Calculations on double perovskite Sr$_{2}$YTaO$_{6}$ with HSE06 yield a lattice parameter a of 5.797 Å, a unit-cell edge length b of 5.878 Å, a cell length c of 10.06 Å, a mass per unit volume of 6.403 g/cm³, a mean NN distance of 2.121 Å and a lattice parameter β (conventional cell) of 125.0 deg.
With r2SCAN, we obtain for a (11-20) slab of CuAlSe$_{2}$ (R3m, rhombohedral) (9.9 Å film) a γ$_{surf}$ of 0.29 J/m2.
Calculations on CrNi$_{5}$ (P-62m, hexagonal) with HISS yield a total magnetic moment per atom of 1.24 μB per atom.
Calculations on Ag$_{2}$ZnCl$_{4}$ (I-4, tetragonal) with HSE06 yield an E$_{f}$ of -0.92 eV atom⁻¹.
With HSEsol, we obtain for a (110) slab of Ag$_{2}$PdCoF$_{6}$ (P-1, triclinic) (9.6 Å film) a calculated bandgap energy of 0.50 eV.
Calculations on a (11-20) slab of Mn$_{2}$SnF$_{6}$ (P-31m, trigonal) (11.1 Å film) with LDA yield an EA of 3.04 eV.
Calculations on Ag2RhCl6 (R-3) with HSE06+D3(BJ) yield an electronic DOS in a window of about ±0.4 eV centered on the Fermi energy of 0.795 states/eV per atom.
Calculations on a neutral C vacancy (site 2 of 2) in Ta3Nb2VC6 (C2/m) (36-atom cell) with HSE06 yield an electronic DOS in a window of about ±0.4 eV centered on the Fermi energy of 0.305 states/eV per atom.
With r2SCAN, we obtain for the Cl$_\text{Se}$ defect (4-fold site) in Sr$_{2}$SnSe$_{4}$ (Ama2, orthorhombic) (1 in 16) a substitutional energy of -0.44 eV.
Calculations on the (111) surface of Mn (Pm-3n) (6.6 Å film) with PBEsol (remark: doubtful) yield a mean NN distance of 2.289 Å, a film thickness measured between the outermost atomic centers of 6.331 Å and a shortest interatomic contact of 2.231 Å.
Calculations on the Sn$_\text{Sb}^{0}$ defect in Au$_{2}$Cu$_{2}$SnSb (I4mm, tetragonal) (30-atom cell) with r2SCAN yield an average displacement of first-nearest-neighbor atoms away from the defect site of -0.019 Å and a displacement d$_{max}$ of the most displaced host atom of 0.057 Å.
Calculations on Cd$_{2}$Hg$_{2}$ZnSe$_{5}$ (I-4m2, tetragonal) with Stillinger-Weber (force field) yield a C$_{44}$ of 27.76 GPa and a Poisson's ratio (Voigt–Reuss–Hill average) of 0.303.
With r2SCAN+D3(BJ), we obtain for Pd5SnTeSe (Cmmm) a volume of 18.9 Å^3/atom.
Calculations on a (10-10) slab of ScZrN$_{2}$ (R-3m, rhombohedral) (9.2 Å film) with HISS yield a workfunction of 4.09 eV.
With PET-MAD-S 1.6 (machine-learned potential), we obtain for B2CV6 (R-3) a Debye characteristic temperature from elastic data of 624.7 K.
Calculations on the V$_\text{Sn}^{0}$ defect in a sheet of Cu$_{2}$SnCl$_{6}$ (36-atom cell) with LDA yield a net magnetic moment of the simulation cell (spin only) of 4 μ_B and a largest single-site spin moment (m$_{max}$) of 0.336 μ_B.
Calculations on B27 TiSi with r2SCAN yield a volume of 14.7 Å^3/atom.
With MACE-MPA-0 (machine-learned potential), we obtain for a (100) slab of BaPt$_{2}$Zn$_{2}$ (I4/mmm, tetragonal) (10.8 Å film) a γ$_{surf}$ of 0.81 J/m2.
Calculations on the O$_\text{i}^{0}$ defect in Fr$_{2}$NaFeCl$_{6}$ (Fm-3m, cubic) (30-atom cell) with r2SCAN yield a net magnetic moment of the simulation cell (spin only) of 17 μ_B and a largest single-site spin moment (m$_{max}$) of 4.072 μ_B.
With r2SCAN+rVV10, we obtain for the Vac$_\text{O}^{0}$ defect (next to 2 Cr and 4 Mg) in Mg$_{6}$VCrO$_{8}$ (P4/mmm, tetragonal) (32-atom cell, from the pure elements) an E$_{f}$ of 6.00 eV.
Calculations on a (101) slab of La$_{4}$YSn$_{3}$ (I4/mcm, tetragonal) (11.1 Å film) with TASK yield a workfunction of 2.56 eV.
With r2SCAN+D3(BJ)+SOC, we obtain for Bi$_{3}$SbS$_{2}$Se$_{4}$ (Pm, monoclinic) a volume of 27.6 Å^3/atom.
With r2SCAN, we obtain for the (10-10) surface of RhPdO2 (R-3m) (4.4 Å film) an electronic DOS in a window of about ±0.2 eV centered on the Fermi energy of 0.659 states/eV per atom.
Calculations on La$_{2}$Ni$_{4}$GaSi$_{3}$ (P-4m2, tetragonal) with r2SCAN yield an electronic DOS in a window of about ±0.4 eV centered on the Fermi energy of 0.665 states/eV per atom.
Calculations on Rb4SSe (P4/mmm) with MS0 yield a calculated direct band gap of 2.472 eV.
With SCAN, we obtain for the V$_\text{Sr}^{0}$ defect in a sheet of SrO$_{4}$Cl$_{2}$ (28-atom cell) a workfunction of 4.80 eV.
With PBEsol, we obtain for the Hf$_\text{Ta}$ defect in alpha-Ta (1 in 32) an electronic DOS in a window of about ±0.4 eV centered on the Fermi energy of 1.295 states/eV per atom.
With r2SCAN+SOC, we obtain for the V$_\text{W}^{0}$ defect (site 3 of 4) in Ti$_{2}$W$_{4}$CN$_{5}$ (P3m1, trigonal) (48-atom cell) an electronic DOS in a window of about ±0.4 eV centered on the Fermi energy of 0.417 states/eV per atom.
Calculations on the Cu$_\text{Ag}$ defect in AgAsO$_{3}$ (R-3, rhombohedral) (1 in 8) with OFR2 (remark: doubtful: it includes the strain energy of another functional's geometry) yield a substitutional energy of 0.09 eV.
Calculations on the Mg$_\text{Y}$ defect in YB$_{6}$ (Pm-3m, cubic) (1 in 8) with r2SCAN-L yield an electronic DOS in a window of about ±0.4 eV centered on the Fermi energy of 0.123 states/eV per atom.
With PBEsol, we obtain for a neutral Se vacancy (next to 3 Cd and 1 Hg) in Cd4HgS2Se3 (Cm) (30-atom cell, from the pure elements) an E$_{f}$ of 1.97 eV.
With vdW-DF-C09, we obtain for a neutral Zr-on-Pt antisite (next to 4 Mg and 4 Zr) in Mg2ZrPt3 (P-3m1) (36-atom cell, from the pure elements) (remark: doubtful: it includes the strain energy of another functional's geometry) an E$_{f}$ of 2.61 eV.